Calculated properties

SevenNet-0 (machine-learned potential) run on pyrochlore Y2Hf2O7, -2% strain applied along the [001] axis finished: volume = 13.1 Å³ per atom
PET-OMAD-S (machine-learned potential) run on La2PbS4 (I-42d), -2.4% biaxial strain in the (110) plane finished: energy relative to the unstrained cell = 8.024 meV/atom, mean in-plane stress, positive in tension = -2.244 GPa